First-principles data

With r2SCAN+rVV10 with HSE06 band edges, we obtain for the Na<sub>2</sub>S (111) (Fm-3m)/Sb<sub>2</sub>Se<sub>3</sub> (100) (Pnma) heterojunction a valence band offset ΔE<sub>v</sub> (positive if lower in Sb<sub>2</sub>Se<sub>3</sub>) of 0.06 eV and a conduction band offset ΔE<sub>c</sub> (positive if lower in Sb<sub>2</sub>Se<sub>3</sub>) of 2.30 eV. Calculations on the AlGaAs<sub>2</sub> (112) (P-4m2) [zincblende (110)]/CdTe (110) (F-43m) heterojunction with r2SCAN+rVV10 with HSE06 band edges yield a valence band offset ΔE<sub>v</sub> (positive if lower in CdTe) of 0.19 eV and a conduction band offset ΔE<sub>c</sub> (positive if lower in CdTe) of 0.65 eV. Calculations on Pn-3m Cu2O(110) on I4/m XeIF7(112) with r2SCAN+rVV10 with HSE06 band edges yield a valence band offset ΔE<sub>v</sub> (positive if lower in XeIF<sub>7</sub>) of 2.52 eV and a conduction band offset ΔE<sub>c</sub> (positive if lower in XeIF<sub>7</sub>) of -0.22 eV. Calculations on the BaCu<sub>2</sub>Se<sub>2</sub> (001) (Pnma)/InAs (110) (F-43m) heterojunction with r2SCAN+rVV10 with HSE06 band edges yield a valence band offset ΔE<sub>v</sub> (positive if lower in InAs) of 0.01 eV and a conduction band offset ΔE<sub>c</sub> (positive if lower in InAs) of 1.41 eV. Calculations on I-42d CuAlTe2(110) on I4/mmm CsAuCl3(112) with r2SCAN+rVV10 with HSE06 band edges yield a valence band offset ΔE<sub>v</sub> (positive if lower in CsAuCl<sub>3</sub>) of 0.35 eV and a conduction band offset ΔE<sub>c</sub> (positive if lower in CsAuCl<sub>3</sub>) of 1.62 eV. Calculations on the MgTi<sub>2</sub>O<sub>5</sub> (110) (Cmcm)/AlN (11-20) (P6<sub>3</sub>mc) heterojunction with r2SCAN+rVV10 with HSE06 band edges yield a valence band offset ΔE<sub>v</sub> (positive if lower in AlN) of -1.67 eV and a conduction band offset ΔE<sub>c</sub> (positive if lower in AlN) of -2.86 eV. With r2SCAN+rVV10 with HSE06 band edges, we obtain for the YCuS<sub>2</sub> (001) (Pnma)/BaS<sub>3</sub> (101) (P-42<sub>1</sub>m) heterojunction a valence band offset ΔE<sub>v</sub> (positive if lower in BaS<sub>3</sub>) of -0.69 eV and a conduction band offset ΔE<sub>c</sub> (positive if lower in BaS<sub>3</sub>) of -0.49 eV. Calculations on Pnma CaSnO3(001) on Pnma Sb2Se3(100) with r2SCAN+rVV10 with HSE06 band edges yield a valence band offset ΔE<sub>v</sub> (positive if lower in Sb<sub>2</sub>Se<sub>3</sub>) of -2.75 eV and a conduction band offset ΔE<sub>c</sub> (positive if lower in Sb<sub>2</sub>Se<sub>3</sub>) of 0.12 eV.